Computed values

rubidium copper gallium fluoride RbCuGaF6 (C2) / r²SCAN+U / E_f: -2.64 eV/atom
Zr3RhCu2 intermetallic (P4/mmm) / r2SCAN / E_f: -0.35 eV/atom